First-principles data

Crystal, Theory, Remark, Result
In0.9375Ga0.0625As/AlAs0.125Sb0.875 on GaSb(001), HSE06 with spin–orbit coupling, -, electron barrier from In₀.₉₃₇₅Ga₀.₀₆₂₅As into AlAs₀.₁₂₅Sb₀.₈₇₅ 1.380 eV; hole barrier from In₀.₉₃₇₅Ga₀.₀₆₂₅As into AlAs₀.₁₂₅Sb₀.₈₇₅ -0.112 eV; theoretical band gap E_g of In₀.₉₃₇₅Ga₀.₀₆₂₅As 0.241 eV; theoretical band gap E_g of AlAs₀.₁₂₅Sb₀.₈₇₅ 1.508 eV
AlₓGa₁₋ₓAs (x = 0.9375)/MgSe on a (110) GaAs₀.₆₈₇₅Sb₀.₃₁₂₅ substrate, HSE06 with spin–orbit coupling, this method failed a lab check: barrier for electrons, electron barrier from Al₀.₉₃₇₅Ga₀.₀₆₂₅As into MgSe 0.037 eV
Y₀.₅Bi₀.₅Al₀.₂₅In₀.₇₅O₃/BaₓSr₁₋ₓTiO₃ (x = 0.5) on a (001) Ba₀.₅Sr₀.₅TiO₃ substrate, a dielectric-dependent hybrid with spin–orbit coupling, this method failed a lab check: barrier for electrons, electron barrier from Y₀.₅Bi₀.₅Al₀.₂₅In₀.₇₅O₃ into Ba₀.₅Sr₀.₅TiO₃ -1.418 eV
AlₓGa₁₋ₓN (x = 0.25)/In₀.₃₁₂₅Al₀.₆₂₅Ga₀.₀₆₂₅N on a (10−10) GaN substrate, HSE06 with spin–orbit coupling, -, electron barrier from Al₀.₂₅Ga₀.₇₅N into In₀.₃₁₂₅Al₀.₆₂₅Ga₀.₀₆₂₅N -0.472 eV; theoretical band gap E_g of Al₀.₂₅Ga₀.₇₅N 3.620 eV; theoretical band gap E_g of In₀.₃₁₂₅Al₀.₆₂₅Ga₀.₀₆₂₅N 3.008 eV
AlAs/In₀.₆₂₅Al₀.₃₇₅As₀.₁₈₇₅P₀.₈₁₂₅ on a (001) AlAs₀.₈₇₅P₀.₁₂₅ substrate, HSE06 with spin–orbit coupling, -, electron barrier from AlAs into In₀.₆₂₅Al₀.₃₇₅As₀.₁₈₇₅P₀.₈₁₂₅ 0.134 eV; hole barrier from AlAs into In₀.₆₂₅Al₀.₃₇₅As₀.₁₈₇₅P₀.₈₁₂₅ -0.067 eV; theoretical band gap E_g of AlAs 1.955 eV; theoretical band gap E_g of In₀.₆₂₅Al₀.₃₇₅As₀.₁₈₇₅P₀.₈₁₂₅ 2.022 eV
InAs0.9375Sb0.0625/In0.25Ga0.75Sb on In0.25Ga0.75Sb(110), HSE06 with spin–orbit coupling, a layer has next to no gap, electron barrier from InAs₀.₉₃₇₅Sb₀.₀₆₂₅ into In₀.₂₅Ga₀.₇₅Sb 0.799 eV; hole barrier from InAs₀.₉₃₇₅Sb₀.₀₆₂₅ into In₀.₂₅Ga₀.₇₅Sb -0.486 eV; theoretical band gap E_g of InAs₀.₉₃₇₅Sb₀.₀₆₂₅ 0.005 eV; theoretical band gap E_g of In₀.₂₅Ga₀.₇₅Sb 0.319 eV
Ge/ZnS₁₋ₓTeₓ (x = 0.25) on a (110) GaAs substrate, HSE06 with spin–orbit coupling, this method failed a lab check: barrier for electrons, electron barrier from Ge into ZnS₀.₇₅Te₀.₂₅ 0.041 eV
GaAs0.3125Sb0.6875/InAs0.8125Sb0.1875 on InAs(001), HSE06 with spin–orbit coupling, -, electron barrier from GaAs₀.₃₁₂₅Sb₀.₆₈₇₅ into InAs₀.₈₁₂₅Sb₀.₁₈₇₅ -0.512 eV; hole barrier from GaAs₀.₃₁₂₅Sb₀.₆₈₇₅ into InAs₀.₈₁₂₅Sb₀.₁₈₇₅ 0.272 eV; theoretical band gap E_g of GaAs₀.₃₁₂₅Sb₀.₆₈₇₅ 0.353 eV; theoretical band gap E_g of InAs₀.₈₁₂₅Sb₀.₁₈₇₅ 0.112 eV